Simulation summary

## intermetallic MnFeAl12 in No. 38
DFT-r2SCAN results
DOS at E_F: 0.24 per eV per atom

## intermetallic VCo4Zn3 in No. 139
DFT-r2SCAN results
DOS at E_F: 0.42 per eV per atom